We ran PBE+D3(BJ) on In2AlGaS6 (space group P1) (remark: doubtful: it includes the strain energy of another functional's geometry) and found that its energy of mixing from InGaS3 and InAlS3 in the Cc structure is 0.417 meV/atom.